Simulation summary

At the DFT-r2SCAN level, the 121Sb Mössbauer spectrum of Sc5SbSe5 in C2/m shows a Sb isomer shift δ (vs. InSb) of 1.52 mm/s, a signed quadrupole coupling constant (QCC) of Sb of -0.64 mm/s, a main component V_zz of the EFG tensor at Sb of 1.47 ×10²¹ V/m² and an antimony electric field gradient (EFG) asymmetry parameter of 0.18.